{"compound": "In-Zn-O in the amorphous phase (In:Zn at. ratio 5:1)", "system": "O atom (neighbours Zn at 1.94 Å (which has 4 O), In at 2.05 Å (5 O), In at 2.20 Å (6 O), In at 2.27 Å (6 O)), sample 7, generated by quenching, no defect introduced, smeared by 1 eV, energy axis anchored to the peak position measured for ZnO", "method": "r2SCAN with half a core hole", "remark": "such values missed their lab check; a learned potential made the glass", "O K-edge absorption onset at a cross section of 0.25 Mb [eV]": 531.36, "intensity-weighted mean energy of the O K-edge absorption (528–548 eV) [eV]": 538.78, "photon energy of the 1st of 3 absorption maxima at the oxygen K edge [eV]": 533.1, "photon energy of O K-edge absorption peak 2 of 3 [eV]": 537.4, "O K-edge absorption peak energy (3rd of 3 peaks) [eV]": 544.8}
{"compound": "bilayer of GaSe-type Ga2SeTe (Se-Ga-Ga-Te from the bottom) on SnSe2 in AbC CbbC stacking", "system": "stacking sequence read from the bottom up, capital letters denote anions, lattice-matched by strain", "method": "HSE06-D3(BJ) on r2SCAN+rVV10 geometries", "remark": "not checked against measurements", "ΔV (top vacuum − bottom vacuum) [mV]": 365.5}
{"compound": "alpha-aluminum oxide", "system": "Si on the Al site complexed with C on the O site (Si_Al–C_O), charge +2, spin 1/2, about C1 symmetry, nucleus: Si with 5 O at 1.78 to 1.92 Å and 1 C at 1.87 Å, part of the defect, 1.87 Å from the atom with the most spin", "method": "DD-PBE0 on HSE06 geometries", "remark": "the isotropic part lacks core polarization", "²⁹Si a_iso [MHz]": 42.8, "silicon-29 dipolar hyperfine coupling constant (A∥ − A_iso)/2 [MHz]": 0.80}
{"compound": "Nb/GaAs(110) (single adatom, bare surface)", "system": "unreacted with the surface", "method": "PBEsol", "remark": "the same calculation in r2SCAN+rVV10 missed its lab check; the program warned about an electronic state", "adatom adsorption energy vs. free atom, sign chosen so that positive means bound [eV]": 5.17}
{"compound": "180° domain wall on (010) in ferroelectric orthorhombic Pca2_1 Hf0.5Zr0.5O2 with La substituted for Hf at the wall", "system": "tetragonal-preserving, in-register wall, planar cation ordering alternating along c, -2% biaxial strain normal to the polar direction, q=-1, defect at (0, 0, 0) in non-polar parent coordinates, wall area per defect 53 Å²", "method": "LDA on r2SCAN+rVV10 geometries", "remark": "not checked against measurements; uncorrected for its images' field, which can attract the wall", "absolute value of the defect energy difference between the two domains [eV]": 0.021}
{"compound": "SiH2I2 on Co/Si-terminated CoSi(100) with 3.4 preadsorbed CH2CHCH2 per nm²", "system": "A = 1.17 nm²", "method": "rev-vdW-DF2", "remark": "the layer rearranges into a higher form than its reference, and a lower one may exist; it may split as it lands", "adsorbate net charge from Bader charge analysis [e]": -0.17, "ΔΦ (after minus before adsorption) [eV]": 0.55, "highest-frequency harmonic mode of the adsorbate [1/cm]": 2097}
{"compound": "Ge-Ge + H complex at a regular bond near the nitrided GeO2/Ge(001) interface", "system": "d_int = 1.1 Å (in Ge, from interface #2)", "method": "HISS", "remark": "one site in one model; shallow levels aren't counted; the passivant doesn't stay bonded at the defect; the defect moves or rebonds away from this site; its depth differs with its charge", "stable charge state at the Ge VBM [e]": 1, "q at EF = E_CBM of Ge [e]": -1}
{"compound": "monoclinic hafnia", "system": "Ni in an interstitial position (Ni_i), lowest-energy structure taken separately for each charge", "method": "r2SCAN", "remark": "the supercell may bias an open shell's anisotropy; not checked against measurements", "sensitivity of the defect formation energy to biaxial tensile strain in the (001) plane, charge state +1, electron chemical potential at the VBM [meV/%]": -125, "formation energy strain slope, uniaxial tension ∥ [100], q = +1, EF − E_VBM = 0 [meV/%]": -62}